Simulation summary

half-Heusler BiNiTm(110) slab, outermost layer BiNiTm, subsurface BiNiTm by r²SCAN => E_vac − E_F 3.56 eV
PPt5Zn(100) slab (P4/mmm), outermost layer half a layer of Pt2Zn, subsurface Pt3P by r²SCAN => E_vac − E_F 5.01 eV
B2Mo2Ta(110) slab (P4/mbm), outermost layer Mo, subsurface 2 Ta by r²SCAN => E_vac − E_F 4.70 eV
half-Heusler TiRhSb (F-43m), (100) surface, ending in half a plane of Rh over TiSb by r²SCAN => E_vac − E_F 3.83 eV
GaInSc4Zn2(0001) slab (R-3m), outermost layer half a layer of In, subsurface Sc by r²SCAN => E_vac − E_F 4.16 eV
B2FeMoW(001) slab (Imm2), outermost layer FeB2, subsurface Mo by r²SCAN => E_vac − E_F 4.57 eV
PdY2(001) slab (Pnma), outermost layer Y, subsurface YPd by r²SCAN => E_vac − E_F 2.76 eV
NiSnTe(011) slab (Pmn21), outermost layer half a layer of Te, subsurface Te and 2 Ni by r²SCAN => E_vac − E_F 4.77 eV
TbCu4In (F-43m), (111) surface, ending in 3 Cu over In by r²SCAN => E_vac − E_F 4.22 eV
AlC2Zr4(010) slab (Cmcm), outermost layer half a layer of Zr, subsurface Zr by r²SCAN => E_vac − E_F 3.00 eV
AsSeTe2Y4(10-1) slab (P2/m), outermost layer Y, subsurface TeSe by r²SCAN+rVV10 => E_vac − E_F 2.70 eV
Al2Co2Si(01-11) slab (P-3m1), outermost layer Al, subsurface Co by r²SCAN => E_vac − E_F 4.58 eV
Pt7Zn12(100) slab (Pbam), outermost layer Zn, subsurface 3 Zn by r²SCAN => E_vac − E_F 4.49 eV
Mn2NiP2V(001) slab (Pmc21), outermost layer V, subsurface Mn by r²SCAN => E_vac − E_F 3.36 eV
Ru2ScTi(111) slab (Fm-3m), outermost layer Sc, subsurface Ru by r²SCAN => E_vac − E_F 2.95 eV
B24CMg2(110) slab (P-4n2), outermost layer half a layer of B, subsurface 2 B by r²SCAN => E_vac − E_F 5.77 eV
B2 MnRh(100) slab, outermost layer Rh, subsurface Mn by r²SCAN => E_vac − E_F 4.24 eV
chromium titanium aluminium carbide(10-12) slab (P63/mmc), outermost layer Cr, subsurface half a layer of Al2C2, Cr, C and 2 Ti by r²SCAN => E_vac − E_F 4.05 eV
AlCY3(210) slab (Pm-3m), outermost layer half a layer of YAl, subsurface Y2C by r²SCAN => E_vac − E_F 2.99 eV
Ba4Cu3Ge20 clathrate(111) slab, outermost layer Ge, subsurface 3 Ge by r²SCAN => E_vac − E_F 4.45 eV
quadruple perovskite BiMn7O12(110) slab (Cm), outermost layer 2 O, subsurface O by r²SCAN => E_vac − E_F 5.00 eV
TaTe5(001) slab (Cmcm), outermost layer Te, subsurface Te and TaTe by r²SCAN+rVV10 => E_vac − E_F 4.77 eV
6H-perovskite Ba3Ir2LaO9(021) slab, outermost layer BaO, subsurface BaO and Ba2O6 by r²SCAN => E_vac − E_F 3.07 eV
Au3Tm(010) slab (Pmmn), outermost layer 2 Au, subsurface TmAu by r²SCAN => E_vac − E_F 5.01 eV
B4Ca2Ir5(001) slab (Fmmm), outermost layer half a layer of Ir, subsurface Ca by r²SCAN => E_vac − E_F 3.81 eV
BaMnSb2(101) slab (I4/mmm), outermost layer half a layer of Sb, subsurface Sb and Mn by r²SCAN+rVV10 => E_vac − E_F 3.99 eV
Cr7Al45 (C2/m), (001) surface, ending in half a plane of Al over Al and Al by r²SCAN => E_vac − E_F 4.15 eV
Mn3Co4Ge (I4/mmm), (001) surface, ending in MnGe over 2 Co by r²SCAN => E_vac − E_F 3.69 eV
AlSc5(110) slab (Cmmm), outermost layer half a layer of Sc, subsurface Sc and Sc by r²SCAN => E_vac − E_F 3.10 eV
Al3Pt4SnSr2(112) slab (P-4m2), outermost layer Al, subsurface Pt by r²SCAN => E_vac − E_F 3.67 eV
PdGa5 (I4/mcm), (101) surface, ending in Ga over Pd by r²SCAN => E_vac − E_F 4.27 eV
D022 Ga3Ta(112) slab, outermost layer Ga3Ta, subsurface Ga3Ta by r²SCAN => E_vac − E_F 4.41 eV